Computed values

When amorphous Fe-B-Ta (25 at.% B and 11 at.% Ta, balance Fe) is calculated with r2SCAN (remark: a learned potential made the glass), the density is 8.968 g/cm³, the mean coordination is 12.2, the mean bond length is 2.496 Å and the formation energy is -0.0264 eV/atom.
When amorphous Si-La-Ti-B-O (cation ratio Si:La:Ti:B = 55:30:10:5) is calculated with r2SCAN+rVV10 (remark: a learned potential made the glass), the density is 3.825 g/cm³, the Young's modulus is 73.6 GPa, the mean coordination of the cations is 5.01, the mean bond length is 2.028 Å and the formation energy is -3.23 eV/atom.